formula; space group; functional; result
LaGa2Ge; P4/mmm; r2SCAN; "average Bader charge of La 1.29 e; average Bader charge of Ga -0.29 e; average Bader charge of Ge -0.72 e"
Ni5Cu5Zn2; C2/m; r2SCAN; "average Bader charge of Ni -0.10 e; average Bader charge of Cu 0.00 e; average Bader charge of Zn 0.26 e"
Y6Sb5Te; C2/m; r2SCAN+rVV10; "average Bader charge of Y 1.73 e; average Bader charge of Sb -1.79 e; average Bader charge of Te -1.44 e"
Mn23B2C4; Imm2; r2SCAN; "average Bader charge of Mn 0.36 e; average Bader charge of B -1.13 e; average Bader charge of C -1.53 e"
Rb2KMnCl6; P2_1/c; r2SCAN+U+rVV10; "average Bader charge of Rb 0.87 e; average Bader charge of K 0.85 e; average Bader charge of Mn 1.64 e; average Bader charge of Cl -0.71 e"
SrNiPuS3; Cmcm; r2SCAN; "average Bader charge of Sr 1.54 e; average Bader charge of Ni 0.31 e; average Bader charge of Pu 1.77 e; average Bader charge of S -1.21 e"
La3NiPt2; Pnma; r2SCAN; "average Bader charge of La 1.35 e; average Bader charge of Ni -0.64 e; average Bader charge of Pt -1.71 e"
K4(CO3)2·3H2O; C2/c; r2SCAN+rVV10; "average Bader charge of K 0.87 e; average Bader charge of H 0.62 e; average Bader charge of C 2.33 e; average Bader charge of O -1.32 e"